Task: estimate the r2SCAN result for Al4Cu5W (P4/mmm).
Answer: crystal density 7.820 g/cm3, average nearest-neighbor distance ⟨dNN⟩ 2.545 Å, cell parameter a 2.843 Å, c 16.02 Å and ⟨dNN⟩ (Cu site, 8-fold coordination) 2.571 Å

Q: What does r2SCAN give for AlAuCaSr (Amm2)?
A: The crystal density is 4.984 g/cm3, the average nearest-neighbor distance ⟨dNN⟩ is 2.900 Å, the cell parameter a is 4.550 Å, the lattice parameter b is 4.430 Å, the c is 11.63 Å and the ⟨dNN⟩ (Al site, 2-fold coordination) is 2.601 Å.

Q: What does r2SCAN give for O4Sr3Zn (Cmmm)?
A: The crystal density is 5.211 g/cm3, the average nearest-neighbor distance ⟨dNN⟩ is 2.372 Å, the cell parameter a is 6.962 Å, the lattice parameter b is 10.47 Å, the c is 3.429 Å and the ⟨dNN⟩ (Sr site, 6-fold coordination) is 2.532 Å.

Task: estimate the r2SCAN result for AgNa2RbS2 (Pnnm).
Answer: crystal density 2.975 g/cm3, average nearest-neighbor distance ⟨dNN⟩ 2.643 Å, cell parameter a 7.073 Å, lattice parameter b 9.847 Å, c 4.864 Å and mean nearest-neighbour (NN) distance of sulfur for a coordination number of 4 2.618 Å